Simulation summary

Crystal & Space group & Theory & Magnetization M [μB per atom] \\
\hline
Ti$_{36}$N$_{43}$ & R3, rhombohedral & r2SCAN & 0.00 \\
La16AgIn15O48 & P-1 & r2SCANh & 0.00 \\
TaAcO$_4$ & P2$_1$/c, monoclinic & r2SCAN & 0.00 \\
Pb$_2$Sb$_3$O$_9$Br & P-3, trigonal & r2SCAN+rVV10 & 0.00 \\
Cs2SnGeS4 & P-1 & r2SCAN+rVV10 & 0.00 \\
SnZnCdGeN$_4$ & Pc, monoclinic & r2SCAN+rVV10 & 0.00 \\
Sn$_5$O$_6$ & P2/c, monoclinic & r2SCAN+rVV10 & 0.00 \\
PtPd$_2$Sb$_3$ & P6$_3$22, hexagonal & r2SCAN & 0.00 \\